{"formula": "La2Ir2In", "sg": "C2/c", "xc": "r²SCAN", "magnitude of e²qQ/h at the In site [MHz]": 135, "highest zero-field quadrupole resonance frequency of the In nuclei [MHz]": 22.0}
{"formula": "Na6IF12", "sg": "R-3", "xc": "r²SCAN", "magnitude of e²qQ/h at the I site [MHz]": 2.38, "highest zero-field quadrupole resonance frequency of the I nuclei [MHz]": 0.713}
{"formula": "Sc3IrAl3Ge2", "sg": "P-62m", "xc": "r²SCAN", "magnitude of e²qQ/h at the Al site [MHz]": 9.95, "highest zero-field quadrupole resonance frequency of the Al nuclei [MHz]": 2.82, "principal component of the electric field gradient at the germanium site [×10²¹ V/m²]": -5.34, "germanium electric field gradient (EFG) asymmetry parameter": 0.00, "magnitude of e²qQ/h at the Ge site [MHz]": 25.3, "highest zero-field quadrupole resonance frequency of the Ge nuclei [MHz]": 4.22}
{"formula": "Sr3CoNbO7", "sg": "I41cd", "xc": "r²SCAN+U", "magnitude of e²qQ/h at the Nb site [MHz]": 55.8, "highest zero-field quadrupole resonance frequency of the Nb nuclei [MHz]": 9.30}
{"formula": "Au5Bi2Sb2", "sg": "C2/m", "xc": "r²SCAN+rVV10", "magnitude of e²qQ/h at the Sb site [MHz]": 169, "highest zero-field quadrupole resonance frequency of the Sb nuclei [MHz]": 50.1}
{"formula": "NiZnSn", "sg": "P4/nmm", "xc": "r²SCAN", "magnitude of e²qQ/h at the Zn site [MHz]": 3.90, "highest zero-field quadrupole resonance frequency of the Zn nuclei [MHz]": 1.17, "principal component of the electric field gradient at the tin site [×10²¹ V/m²]": -10.1, "tin electric field gradient (EFG) asymmetry parameter": 0.01}
{"formula": "Sr2Ag3GaSn4", "sg": "P-4m2", "xc": "r²SCAN", "magnitude of e²qQ/h at the Ga site [MHz]": 16.5, "highest zero-field quadrupole resonance frequency of the Ga nuclei [MHz]": 8.26}
{"formula": "CsUI6", "sg": "R-3", "xc": "r²SCAN+U", "magnitude of e²qQ/h at the I site [MHz]": 327, "highest zero-field quadrupole resonance frequency of the I nuclei [MHz]": 97.1}
{"formula": "V2CrPt9", "sg": "P4/mmm", "xc": "r²SCAN", "magnitude of e²qQ/h at the Cr site [MHz]": 3.60, "highest zero-field quadrupole resonance frequency of the Cr nuclei [MHz]": 1.80}
{"formula": "C24H28B2N4Ni", "sg": "P-1", "xc": "r²SCAN+rVV10", "magnitude of e²qQ/h at the B site [MHz]": 0.482, "highest zero-field quadrupole resonance frequency of the B nuclei [MHz]": 0.277}
{"formula": "CaCu2F8", "sg": "I422", "xc": "r²SCAN", "magnitude of e²qQ/h at the Cu site [MHz]": 129, "highest zero-field quadrupole resonance frequency of the Cu nuclei [MHz]": 64.3, "principal component of the electric field gradient at the fluorine site [×10²¹ V/m²]": 20.6, "fluorine electric field gradient (EFG) asymmetry parameter": 0.12}
{"formula": "Sc3Ti2TaN6", "sg": "C2/m", "xc": "r²SCAN", "magnitude of e²qQ/h at the Ta site [MHz]": 144, "highest zero-field quadrupole resonance frequency of the Ta nuclei [MHz]": 30.9}